Simulation summary

[PBEsol on r2SCAN geometries] extra Co atom in amorphous SiO2 with one OH group per six Si, charge 0, mean over cells (remark: not checked against measurements; the glass is a bond-switching model; a saddle is unconfirmed; a lower path may be missing): barrier to migrate 10 Å from its lowest site = 1.98 eV